1. hexagonal AuBeSb in P6_3mc: PET-MAD-S 1.6 (machine-learned potential) enthalpy of formation 0.06 eV per atom
2. monoclinic SnPtSe4 in C2/m: r2SCAN+rVV10 (remark: doubtful: it includes the strain energy of another functional's geometry) enthalpy of formation -0.44 eV per atom
3. hexagonal Hf4AlN3 in P6_3/mmc: PET-OMat-S (machine-learned potential) enthalpy of formation -1.47 eV per atom
4. CSi5 in C2/m: PET-OMat-S (machine-learned potential) enthalpy of formation 0.14 eV per atom
5. Fe2Pt2Co3 in I4/mmm: GGA-PBEsol (remark: doubtful: it includes the strain energy of another functional's geometry) enthalpy of formation -0.01 eV per atom
6. InGaNAs in R3m: SevenNet-0 (machine-learned potential) enthalpy of formation 0.18 eV per atom
7. orthorhombic BaSrTi2O6 in Amm2: revPBE enthalpy of formation -3.11 eV per atom
8. hexagonal InGaSSe in P-6m2: LDA enthalpy of formation -0.54 eV per atom
9. tetragonal PbRu2SnO6 in P4/mmm: LDA enthalpy of formation -1.24 eV per atom
10. stannite-type Cu2HgSiTe4: GGA-PBEsol enthalpy of formation -0.06 eV per atom
11. orthorhombic NaAuClI in Pmm2: PBE+D3 (remark: doubtful: it includes the strain energy of another functional's geometry) enthalpy of formation -0.79 eV per atom
12. rhombohedral LiCuHBr in R3m: r²SCAN (remark: doubtful: it includes the strain energy of another functional's geometry) enthalpy of formation -0.55 eV per atom
13. Ca2SnPI3 in P4/mmm: PET-OMat-S (machine-learned potential) enthalpy of formation -1.06 eV per atom
14. trigonal AgInSe2 in P3m1: PET-OMat-S (machine-learned potential) enthalpy of formation -0.36 eV per atom [experiment: AgInSe2 (I-42d): formation enthalpy = -241.8 kJ/mol]
15. hexagonal BaAs2 in P6/mmm: GGA-PBE enthalpy of formation -0.77 eV per atom
16. Ag2H6SeSO10 in P1: GGA-PBEsol enthalpy of formation -0.93 eV per atom
17. hexagonal Mg4InFeO7 in P6_3/mmc: PBE+U enthalpy of formation -2.56 eV per atom
18. monoclinic NbVMoO8 in Cm: r²SCAN enthalpy of formation -2.46 eV per atom
19. tetragonal Mg3STe2 in I-4m2: MACE-MPA-0 (machine-learned potential) enthalpy of formation -1.04 eV per atom
20. trigonal In4Te2SeS in P3m1: LDA enthalpy of formation -0.41 eV per atom
21. monoclinic ordered GaP0.25Sb0.75 in Cm: GGA-PBE (remark: doubtful: it includes the strain energy of another functional's geometry) enthalpy of formation -0.16 eV per atom
22. tetragonal Co4NiSi10 in I4/m: PET-OMat-S (machine-learned potential) enthalpy of formation -0.45 eV per atom
23. monoclinic Sb2SeTe2 in C2/m: PBE+D3(BJ) enthalpy of formation -0.14 eV per atom
24. Pt3Ni4 in C2/m, spins ferromagnetic: GGA-PBEsol (remark: doubtful: it includes the strain energy of another functional's geometry) enthalpy of formation 0.00 eV per atom